non-passivated (11$\bar{2}$0) surface of 4H-SiC, Si atom (bonded to 3 C and Cl) of intact adsorbed SiMe3Cl, θ = 0.93 nm⁻² by r2SCAN ΔSCF on r2SCAN+rVV10 geometries (remark: its lab check passed, but had no case like this; at best metastable, as a reacted form is lower) -> Si 2p3/2 CLS in the initial-state approximation, relative to the substrate peak 0.70 eV